Simulation summary

compound	space group	method	volume [Å³ per atom]
IrSbSe	Pmn2₁	DFT-PBEsol	20.5